DFT results

- Zr3Sn [Pm-3m]: DFT (r2SCAN) net magnetic moment 0.00 μB/atom
- Ti3C2Bi [P63/mmc]: DFT (r2SCAN) net magnetic moment 0.00 μB/atom
- CaInIO6 [P-31c]: DFT (r2SCAN) net magnetic moment 0.00 μB/atom
- rock-salt CaTe [Fm-3m]: HSE06+D3 net magnetic moment 0.00 μB/atom
- Bi24RuAs7S48 [P1]: r2SCAN+rVV10 (remark: the magnetic order is undecided) net magnetic moment 0.01 μB/atom
- Sr20Au7AlO32 [I-42m]: r2SCANh net magnetic moment 0.00 μB/atom
- Tb2In3Pb3 [P4mm]: r2SCAN+rVV10 (remark: 4f moments left out) net magnetic moment 0.00 μB/atom
- MgHf3N [Pm-3m]: DFT (r2SCAN) net magnetic moment 0.00 μB/atom